C10H24Cu2N4O8 (P-1) was studied in MVS (remark: not the ground state), where its total magnetic moment per atom equals 0.00 μB/atom.